Within PBEsol (partly with r²SCAN force constants) + T-matrix and Boltzmann transport, Y on Hf's site in monoclinic HfO2 in P21/c (charge -1, no free-carrier scattering, 1e20 defects/cm³, averaged over directions) (remark: the same calculation in r2SCAN missed its lab check on dopants that give free carriers; the defect's scattering is probably a little low; the host's anharmonic force constants fit less well than usual) is found to have a lattice thermal conductivity at 300 K with defect scattering from force-constant changes only of 12.6 W/(m K).